Computed values

monoclinic Lu₂NbVO₈ (C2) was studied in WC (remark: doubtful: it includes the strain energy of another functional's geometry), where its energy of mixing from LuNbO4 and LuVO4 in the C2/c structure equals 9.154 meV/atom.

A neutral Cl-site vacancy (VCl) (site 1 of 2) in rhombohedral KLaIn₂Cl₆ (R3) (simulation box of 30 atoms) was studied in r²SCAN+rVV10, where its net spin moment of the cell equals 1 μB and its largest spin moment on one atom equals 0.169 μB.

Within DFT-LDA, monoclinic Ca₃V₂O₈ (calcium orthovanadate) (C2/m) (remark: doubtful) is found to have a hole mass (harmonic mean over directions) of 2.165 m_e.

The (100) surface plane of orthorhombic La₂NiGaSi₂ (Imm2) (film thickness 4.1 Å) was studied in AM05, where its density of states within about 0.2 eV of the Fermi level equals 0.775 states/eV per atom.

A neutral Ti-site vacancy (VTi) (14-fold site) in tetragonal Ti₃IrO (I4/mcm) (simulation box of 30 atoms) was studied in HISS, where its density of states within about 0.4 eV of the Fermi level equals 0.375 states/eV per atom.

Within BEEF-vdW, the (010) surface of Ag3Al5 (Cm) (7.3 Å film) is found to have a computed band gap of 0.0 eV.

Hg substituting for Al (HgAl) (next to 6 Al, 2 Cu, 2 Ti and 2 W) in orthorhombic Ti₂WCuAl₈ (Amm2) (1 of 24 replaced) was studied in r²SCAN+SOC (remark: doubtful: it includes the strain energy of another functional's geometry), where its substitution energy equals 0.8 eV.

Within DFT (r2SCAN), a neutral C vacancy (site 3 of 3) in Zr8C3N5 (Cm) (48-atom cell) is found to have a density of states within about 0.4 eV of the Fermi level of 0.262 states/eV per atom.

Sr substituting for La (next to 2 As, 1 P and 3 Se) in La8As3PSe4 (R-3m) (1 in 16) was studied in BEEF-vdW, where its density of states within about 0.4 eV of the Fermi level equals 0.484 states/eV per atom.

A neutral Pt-site vacancy (VPt) (10-fold site) in monoclinic Pt₃Ni₅GeSi₃ (Pm) (24-atom cell, chemical potentials of the pure elements) was studied in rev-vdW-DF2 (remark: doubtful: it includes the strain energy of another functional's geometry), where its formation energy equals 1.0 eV.

Au substituting for Hg (AuHg) (site 1 of 2) in monoclinic ordered Mg₀.₂Cd₀.₄Hg₀.₄Te (Cm) (1 of 6 replaced) was studied in PET-MAD-S 1.6 (machine-learned potential), where its substitution energy equals 0.8 eV.

Within TM, tetragonal YbScBi₄O₈I₂ (I4/mmm) is found to have a density of states within about 0.4 eV of the Fermi level of 0.346 states/eV per atom.